Simulation summary

Within r2SCAN+SOC, Cu3Zn5Au3 (Cm, no. 8) (remark: doubtful: it includes the strain energy of another functional's geometry) is found to have a mixing enthalpy with respect to C2/m Au3Cu8 and C2/m Au3Zn8 of -53.69 meV/atom.